Computed values

Compound	Space group	Case	Functional	Mean distance to the nearest neighbour [Å]	Distance between the film's outermost nuclei [Å]	Shortest distance between two atoms [Å]
rock-salt CdO(001) surface	-	9.4 Å thin film	r2SCAN meta-GGA	2.355	7.094	2.348
Ga2Al3	Immm	(010) surface, 6.2 Å film	DFT (PBEsol)	2.797	4.336	2.756